Calculated properties

Q: What does OFR2 give for La4Al3O10 (I4/mmm, #139)?
A: The average DOS within approximately ±0.4 eV of the Fermi level is 0.150 states/eV per atom.